Task: estimate the HSE06 hybrid DFT result for Mg at the In position (site 8 of 8) in ordered InP0.125As0.375Sb0.5 in Pmm2 (1 out of 16).
Answer: calculated electronic gap between occupied and empty levels 0.000 eV

Task: estimate the HSE06 hybrid DFT result for Sb at the Bi position (site 2 of 2) in ordered Rb0.5K0.5SnBi in P3m1 (1 out of 8).
Answer: calculated electronic gap between occupied and empty levels 0.179 eV